Calculated properties

Formula & Space group & System & Functional & Result \\
\hline
Hf$_{3}$Ge$_{3}$N$_{8}$ & R$\bar{3}$m & (11$\bar{2}$0) in-plane biaxial strain of +1.5% & HSE06 hybrid DFT & theoretical VBM–CBM gap 2.43 eV \\
InAl$_{2}$As$_{3}$ & Imm2 & (001) in-plane biaxial strain of -3.6% & HSE12 & theoretical minimum direct energy gap 2.292 eV \\